K₃GdF₆ in No. 14 by r²SCAN+rVV10 -> crystal density 3.50 g/cm3, energy relative to competing phases 48 meV per atom, cohesive energy Ec 4.79 eV/atom
CNBr3 in Pnma by r²SCAN+D4 -> formation enthalpy 0.4 eV/atom
bct triiron boride by DFT-r2SCAN -> cell volume per atom 10 A^3/atom
Mg2SnS4 in I-4 by r²SCAN+rVV10 -> formation enthalpy -1.1 eV/atom
HfSe₂S₃ in No. 63 by r²SCAN+rVV10 -> cell volume per atom 24 A^3/atom
SrMg₂Br₆ in No. 162 by DFT-HSE06 -> computed Eg 5.5 eV
Na₂Mn₂O(AsO₄)₂ in No. 8, element: Na by r²SCAN+U -> binding energy averaged over all Na atoms in the crystal 3.91 eV/atom, average voltage for complete sodium deintercalation 3.91 V, volume expansion on Na insertion, relative to the empty host 2.6 %, energy above competing phases after complete Na removal 164 meV per atom, average voltage for full Na extraction 3.91 V
Cd₂In₄Bi₃ in No. 166 by DFT-r2SCAN -> computed Eg 0.0 eV